Computed values

According to r2SCAN+rVV10, the etch step (*Ge)(*Si)(*SiH)SiF + HF(g) + H2O(g) → (*Si)(*SiH)SiF2 + *GeH + H2O(g) (HF breaking the Si-Ge back bond, with H2O as the proton's relay; Ge in place of one of the site's Si neighbours) on (2×1)-reconstructed Si(100) carrying one H on every dimer atom (1.18 nm² surface cell) (remark: not checked against measurements) has a co-adsorption energy of both molecules before reaction (negative if bound) of -0.91 eV, a reaction energy (from the separated reactants to the separated products) of -0.73 eV, a reaction energy (from the separated reactants to the adsorbed products, before desorption) of -1.08 eV and a desorption energy of the gaseous product of 0.35 eV.
At the rev-vdW-DF2//r2SCAN+rVV10 level, the etch step (*O)SiCl3 + HCl(g) + H2O(g) → *OH + H2O(g) + SiCl4(g) (HCl breaking the last Si-O back bond, with H2O as the proton's relay; once the site has reacted with 1 HCl) on low-quartz SiO2 (0001) surface covered with geminal silanols at 9.7 OH groups per nm² (1.44 nm² surface cell) (remark: not checked against measurements; a lower adsorbed state, with the proton already passed, may exist) shows a co-adsorption energy of both molecules before reaction (negative if bound) of -0.96 eV.